Simulation summary

monoclinic Ba<sub>2</sub>Rh<sub>2</sub>In in C2/c; r²SCAN; spectral reflectance R(λ) at 450 nm 49 %; spectral reflectance R(λ) at 550 nm 49 %; spectral reflectance R(λ) at 633 nm 53 %; spectral reflectance R(λ) at 650 nm 53 %